monoclinic zinc sulfide (Cm), cadmium atom occupying a zinc lattice site ($\mathrm{Cd_{Zn}}$) (site 5 of 5), 1 in 15 by GGA-PBEsol → substitution energy 0.52 eV
NbC (I4/mmm), Ti substituting for Nb, under +0.75% of biaxial strain in the (001) plane, 1 in 16 by GGA-PBE → substitution energy -0.57 eV
trigonal LaAgZnAs$_2$ (P3m1), lead atom occupying a silver lattice site ($\mathrm{Pb_{Ag}}$), 1 in 6 by GGA-PBEsol → substitution energy 1.67 eV
cuprite (cuprous oxide), chlorine atom occupying an oxygen lattice site ($\mathrm{Cl_{O}}$), 1 in 8 by GGA-PBE (remark: doubtful) → substitution energy 2.59 eV